* Si1−xGex (x = 0.84375)/Si1−xGex (x = 0.8125) heterojunction grown on Si(001): HSE06 with spin–orbit coupling electron barrier from the first layer into the second -0.0156 eV, hole barrier from the first layer into the second 0.0343 eV, calculated first layer's gap 0.552 eV, calculated second layer's gap 0.571 eV